Simulation summary

Formula & Space group & Theory & Result & measured \\
\hline
Ca4Pd5P5 & No. 63 & r²SCAN+rVV10 & mass density 5.46 g/cm^3; energy above the convex hull of competing phases 2 meV atom⁻¹; energy of cohesion 4.56 eV atom⁻¹; N(E_F) 0.36 per eV per atom & - \\
BaZnMoF7 & No. 14 & r²SCAN & mass density 5.15 g/cm^3; energy above the convex hull of competing phases 1 meV atom⁻¹; energy of cohesion 4.63 eV atom⁻¹ & - \\
Hg2SeS & No. 115 & r²SCAN & mass density 7.63 g/cm^3; energy above the convex hull of competing phases 15 meV atom⁻¹; N(E_F) 0.01 per eV per atom & - \\
In3AlO6 & No. 206 & r²SCAN & mass density 6.51 g/cm^3; energy above the convex hull of competing phases 69 meV atom⁻¹; energy of cohesion 4.93 eV atom⁻¹ & - \\
SnV6O12 & R-3 & r²SCAN+U & mass density 5.36 g/cm^3; energy above the convex hull of competing phases 61 meV atom⁻¹; N(E_F) 0.25 per eV per atom & - \\
BeSiSb2 & No. 122 & r²SCAN & mass density 4.74 g/cm^3; energy above the convex hull of competing phases 34 meV atom⁻¹; energy of cohesion 3.36 eV atom⁻¹ & - \\
Lu2PdSi3 & No. 25 & r²SCAN & mass density 8.15 g/cm^3; energy above the convex hull of competing phases 51 meV atom⁻¹; energy of cohesion 5.27 eV atom⁻¹; N(E_F) 0.35 per eV per atom & - \\
CaAg2O4 & I41/a & r²SCAN+rVV10 & mass density 6.08 g/cm^3; energy above the convex hull of competing phases -68 meV atom⁻¹; energy of cohesion 4.01 eV atom⁻¹ & - \\
α-Fe2O(PO4) & - & r²SCAN+U & mass density 4.13 g/cm^3; energy above the convex hull of competing phases 1 meV atom⁻¹ & density 4.18 g/cm³ (single crystal, direct density measurement) \\
Bi2WO6 & No. 12 & r²SCAN+rVV10 & mass density 9.42 g/cm^3; energy above the convex hull of competing phases 21 meV atom⁻¹; energy of cohesion 5.25 eV atom⁻¹ & Bi2WO6 (Pca21): density 9.5 g/cm³ \\
Cu2ZnGeTe4 & Pmn21 & r²SCAN & mass density 5.93 g/cm^3; energy above the convex hull of competing phases 18 meV atom⁻¹; energy of cohesion 3.00 eV atom⁻¹ & Cu2ZnGeTe4 (stannite, I-42m): density 6.067 g/cm³ (300 K, X-ray) \\
Ta4N5 & No. 87 & r²SCAN+rVV10 & mass density 13.19 g/cm^3; energy above the convex hull of competing phases 40 meV atom⁻¹; energy of cohesion 7.66 eV atom⁻¹; N(E_F) 0.16 per eV per atom & - \\
Sc6AsS3 & No. 12 & r²SCAN & mass density 3.57 g/cm^3; energy above the convex hull of competing phases 47 meV atom⁻¹; energy of cohesion 5.15 eV atom⁻¹; N(E_F) 0.40 per eV per atom & - \\
SnGeTe2 & R3m & r²SCAN+rVV10 & mass density 6.28 g/cm^3; energy above the convex hull of competing phases 28 meV atom⁻¹; energy of cohesion 3.28 eV atom⁻¹ & - \\
RaAl2O4 & P6322 & r²SCAN & mass density 5.28 g/cm^3; energy above the convex hull of competing phases -54 meV atom⁻¹; energy of cohesion 6.15 eV atom⁻¹ & - \\
Ba4OF6 & No. 137 & r²SCAN & mass density 4.76 g/cm^3; energy above the convex hull of competing phases 25 meV atom⁻¹; energy of cohesion 5.38 eV atom⁻¹ & - \\
Mg3AlSbO7 & No. 107 & r²SCAN & mass density 4.12 g/cm^3; energy above the convex hull of competing phases 426 meV atom⁻¹; energy of cohesion 4.85 eV atom⁻¹ & - \\
ε-TaN & No. 189 & r²SCAN & mass density 14.25 g/cm^3; energy above the convex hull of competing phases -108 meV atom⁻¹; energy of cohesion 7.73 eV atom⁻¹; N(E_F) 0.08 per eV per atom & density 13800 kg/m³ (ε, hexagonal), cohesive energy 7.8 eV per atom (hexagonal, atomization enthalpy at 298 K, thermochemical cycle) \\
Zr3BiTe & No. 11 & r²SCAN+rVV10 & mass density 8.25 g/cm^3; energy above the convex hull of competing phases 20 meV atom⁻¹; energy of cohesion 5.28 eV atom⁻¹; N(E_F) 0.57 per eV per atom & - \\
InAs2Te4 & No. 166 & r²SCAN+rVV10 & mass density 6.46 g/cm^3; energy above the convex hull of competing phases 76 meV atom⁻¹; energy of cohesion 2.76 eV atom⁻¹; N(E_F) 0.46 per eV per atom & InAs2Te4 (hexagonal): density 6.38 g/cm³ \\
UIrSi & No. 62 & r²SCAN & mass density 13.84 g/cm^3; energy above the convex hull of competing phases 10 meV atom⁻¹; energy of cohesion 6.60 eV atom⁻¹; N(E_F) 0.45 per eV per atom & - \\
Al2V4O9 & P-3c1 & r²SCAN & mass density 4.69 g/cm^3; energy above the convex hull of competing phases 20 meV atom⁻¹; energy of cohesion 6.28 eV atom⁻¹ & - \\
Mg3WN4 & No. 31 & r²SCAN & mass density 5.05 g/cm^3; energy above the convex hull of competing phases -153 meV atom⁻¹; energy of cohesion 5.11 eV atom⁻¹ & - \\
BeSnP2 & No. 122 & r²SCAN+rVV10 & mass density 3.99 g/cm^3; energy above the convex hull of competing phases 0 meV atom⁻¹; energy of cohesion 3.91 eV atom⁻¹ & - \\
Mg3In2Se6 & No. 146 & r²SCAN+rVV10 & mass density 4.23 g/cm^3; energy above the convex hull of competing phases 39 meV atom⁻¹; energy of cohesion 3.53 eV atom⁻¹ & - \\
Sc2GeS & I41/amd & HSE & mass density 4.17 g/cm^3; energy above the convex hull of competing phases 1 meV atom⁻¹ & - \\
Y2GeI2 & No. 166 & r²SCAN+D4 & mass density 5.08 g/cm^3; energy above the convex hull of competing phases -58 meV atom⁻¹ & - \\
Sc2TaC2 & No. 15 & r²SCAN & mass density 6.73 g/cm^3; energy above the convex hull of competing phases -14 meV atom⁻¹; energy of cohesion 6.95 eV atom⁻¹; N(E_F) 0.32 per eV per atom & - \\
α-Li3BN2 & - & r²SCAN & mass density 1.78 g/cm^3; energy above the convex hull of competing phases -200 meV atom⁻¹; energy of cohesion 4.37 eV atom⁻¹ & Li3BN2 (α, tetragonal, P42212): density 1.75 g/cm³ (experimental density) \\
TiMoN2 & P21/m & r²SCAN & mass density 7.30 g/cm^3; energy above the convex hull of competing phases 128 meV atom⁻¹; energy of cohesion 6.09 eV atom⁻¹; N(E_F) 0.47 per eV per atom & - \\
Sm3AlO6 & No. 36 & r²SCAN & mass density 6.80 g/cm^3; energy above the convex hull of competing phases 14 meV atom⁻¹ & - \\
CsP3O8 & No. 2 & r²SCAN & mass density 2.82 g/cm^3; energy above the convex hull of competing phases 35 meV atom⁻¹; energy of cohesion 5.03 eV atom⁻¹ & - \\